Compound	Space group	Case	Functional	Remark	Result
orthorhombic ordered In0.5Al0.5As0.5Sb0.5 (100) surface	Pmmn, #59	12.5 Å film	HSE06	doubtful	DOS within ~0.2 eV of EF 0.258 states/eV per atom
orthorhombic Cu2GeSe2Te (100) surface	Imm2, #44	6.1 Å film	PBEsol	-	DOS within ~0.2 eV of EF 0.510 states/eV per atom
Sc3Pd2Al3Si	P-62m	(10-10) surface, 18.4 Å film	PBEsol	-	DOS within ~0.2 eV of EF 0.492 states/eV per atom
SmOs2	P63/mmc	(10-10) surface, 13.7 Å film	PBEsol	-	DOS within ~0.2 eV of EF 3.679 states/eV per atom; near-EF spin polarization 71.55 %; maximum site-projected spin moment 5.620 μB
rhombohedral Sc4Ag2ZnGa	R-3m, #166	-	PBEsol	-	DOS within ~0.2 eV of EF 0.908 states/eV per atom; Hill shear modulus 34.67 GPa; Young's modulus (Voigt–Reuss–Hill average) 92.07 GPa; single-crystal elastic constant C11 152.9 GPa; single-crystal elastic constant C12 64.64 GPa; single-crystal elastic constant C13 50.66 GPa
Mg4PdAu2	-	(0001) slab, about 15 Å thick (on the ordered crystal's own axes), with Cd for the outermost Mg	r²SCAN	-	DOS within ~0.2 eV of EF 0.302 states/eV per atom
tetragonal SmRh2B2C	I4/mmm, #139	-	r²SCAN	-	DOS within ~0.2 eV of EF 0.551 states/eV per atom; near-EF spin polarization 34.06 %; maximum site-projected spin moment 5.265 μB
MgLaIrGe2	-	(100) slab, about 12 Å thick	HSE06	-	DOS within ~0.2 eV of EF 0.366 states/eV per atom